DFT results

In8TeSSe6 [Cm] ((100)-plane biaxial strain: -0.8%) was studied in PET-MAD-S 1.6+D3(BJ) (machine-learned potential), where its ΔE vs. the undeformed cell equals 0.934 meV per atom and its average of the two in-plane principal stresses (tension taken as positive) equals -0.666 GPa.
InFeO3 [P63/mmc] (shear strain of +5.4% between the [0001] and [11-20] directions) was studied in LDA, where its ⟨dNN⟩ equals 1.934 Å, its minimum first-shell coordination distance d_min of O equals 1.879 Å and its maximum distance from O to its first-shell neighbors equals 1.891 Å.
Within PET-MAD-S 1.6 (machine-learned potential), Ga3Al3P5As [Pmm2] is found to have an elastic Debye temperature θD of 440.9 K.
CdMnTi2O6 [R3] was studied in LDA+U (remark: doubtful), where its hole effective mass (harmonic mean over directions) equals 4.535 m_e.
Within PBE, CdZnO2 [P3m1] (-1.5% biaxial strain in the (0001) plane) is found to have an a of 3.363 Å, a unit-cell edge length c of 17.37 Å, a ρ_calc of 6.141 g/cm^3, a ⟨dNN⟩ of 2.050 Å, a minimum first-shell coordination distance d_min of O of 1.958 Å and a maximum distance from O to its first-shell neighbors of 2.209 Å.
Within PET-OMat-S (machine-learned potential), PbZnSe2 [R3m] is found to have a single-crystal elastic constant C11 of 52.25 GPa, a single-crystal elastic constant C12 of 24.40 GPa, a single-crystal elastic constant C13 of 18.20 GPa, a single-crystal elastic constant C33 of 41.66 GPa and a single-crystal elastic constant C44 of -8.81 GPa.
Within PBEsol, GdGa2AlO6 [R3] is found to have a ρ_calc of 6.739 g/cm^3, a ⟨dNN⟩ of 1.946 Å, an a of 5.142 Å, a unit-cell edge length c of 13.55 Å and a mean bond length between the Gd site and its 6 nearest neighbours of 2.338 Å.
Within PBE, LuTaO4 [Cmmm] is found to have a hole effective mass (harmonic mean over directions) of 3.287 m_e, a Voigt–Reuss–Hill shear modulus of 88.01 GPa and a Hill-averaged Young's modulus of 227.5 GPa.